Simulation summary

4H-silicon carbide, (As_Si–H_i) defect complex, h configuration on the Si sublattice, M(q = +2) = 0 μ_B, M(q = +1) = 1 μ_B, with the q = +1 state metastable by HISS (remark: one charge is never the lowest (negative U); the pair isn't bound at some charges; one vibration describes it poorly; from an extrapolated curve; such values missed their lab check) -> Huang-Rhys parameter for charge state +1, from the relaxed geometry of charge state +2 19
AlN(0001) with 3/4 ML of F (1 ML = one per top-layer Al atom), surface Al atom (bonded to 3 N, and to Cl of the adsorbate; 1.7 Å below the adsorbate-free surface's top heavy atom) beside reacted SiH2Cl2 (split into ClH2Si (on Al and F) and Cl (on Al)), coverage 1.00 × 10¹⁴ cm⁻² by r2SCAN ΔSCF on r2SCAN+rVV10 geometries (remark: its lab check passed, but had no case like this; the slab has an unscreened polarization field; the slab's own field lowers the top's lines by roughly 0.55 eV against the substrate's; its calibration, in a metal, may not carry over; other products may be lower) -> binding energy E_b of the aluminum 2p3/2 level with respect to the vacuum level of the surface without adsorbates (calibrated to one measured line) 79.85 eV
a-SiO2 surface at a coverage of 4.1 OH/nm², band of the O-H stretch of hydrogen-bonded OH bonded to Si (the lower in wavenumber of 2 such; one mode per cell) at the reacting site before the step (O)2Hf(NEtMe)2* + H2O → (O)2Hf(NEtMe)(OH)* + HNEtMe (earlier: Hf(NEtMe)4 binds at O-H and loses NEtMe as HNEtMe, then the grafted group loses NEtMe as HNEtMe to another O-H), 1.5 nm² supercell by rev-vdW-DF2 (remark: not checked against measurements; one small patch, and a learned potential made the glass) -> per-cell infrared absorption intensity for light polarized normal to the surface 0.7 km/mol
reaction MoCp(CO)2(NO)* → MoCp(CO)2* + NO* on Mo(321) precovered with 10.8 H per nm², 1.67 nm² surface supercell by r2SCAN+rVV10//rev-vdW-DF2 (remark: the same calculation in rev-vdW-DF2 missed its lab check on clean surfaces' barriers; a lower path, on which other bonds change too, may exist) -> transition-state energy referenced to the vapour-phase reactant -4.43 eV